DFT results

Compound, Functional, Remark, Result
the gas-phase protolysis RhCl(PF3)2 + CH3OH → Rh(CH3O)(PF3)2 + HCl, ωB97M-V//ωB97X-D3(BJ), this method missed its lab check on transition metals' reaction enthalpies, reaction enthalpy at 298 K 63.0 kJ/mol; Gibbs energy of reaction at 100 °C and 1 bar 74.8 kJ/mol; Gibbs energy of reaction at 200 °C and 1 bar 77.8 kJ/mol; Gibbs energy of reaction at 300 °C and 1 bar 80.5 kJ/mol; Gibbs energy of reaction at 400 °C and 1 bar 83.2 kJ/mol
gas-phase reaction CHCOH → CHCO + H, RPBE//PBE0-D3(BJ), -, reaction enthalpy at 298 K 249.0 kJ/mol